First-principles data

PtZr3S6Se2 (R-3m), -1.6% uniaxial strain along [0001]
functional: DFT-HSE06
mean transverse strain: 0.349 %